Computed values

monoclinic SnAgGeTe3 (#11) | r²SCAN+rVV10 | formation energy -0.07 eV per atom
tetragonal AlRhHf4 (#97) | DFT (r2SCAN) | formation energy -0.43 eV per atom
CaPO3 (P21/c) | DFT (r2SCAN) | formation energy -2.85 eV per atom
rhombohedral Bi3Ag3GeS8 (#166) | DFT (r2SCAN) | formation energy -0.28 eV per atom
tetragonal Rh3NbZr4 (#123) | DFT (r2SCAN) | formation energy -0.61 eV per atom
orthorhombic AlW5V6 (#65) | DFT (r2SCAN) | formation energy -0.10 eV per atom
trigonal InScPbBr6 (#149) | r²SCAN+rVV10 | formation energy -1.34 eV per atom
Nb3V (Cmcm) | DFT (r2SCAN) | formation energy 0.03 eV per atom
tetragonal GaMnBr2F (#123) | r²SCAN+U | formation energy -1.41 eV per atom
monoclinic Rh6Nb3Zr (#11) | DFT (r2SCAN) | formation energy -0.57 eV per atom
hexagonal GaY4C2S (#187) | DFT (r2SCAN) | formation energy -0.97 eV per atom
monoclinic ScCuF5 (#15) | r²SCAN+U | formation energy -3.21 eV per atom
Fe6GaSi (P4/mmm) | DFT (r2SCAN) | formation energy -0.14 eV per atom
hexagonal AcFrO2 (#194) | DFT (r2SCAN) | formation energy -2.68 eV per atom
tetragonal AgPt3Pd12 (#123) | DFT (r2SCAN) | formation energy -0.02 eV per atom
monoclinic Cu2Ag2AsO6 (#12) | r²SCAN+U | formation energy -0.80 eV per atom